## In2Ga4Se3S3 (space group Cm)
HSE06@PBE results
calculated band gap: 1.73 eV

## BaPtZnGa (space group R3m), (11-20) facet, film 8.8 angstroms in thickness
DFT (LDA) results
calculated band gap: 0.00 eV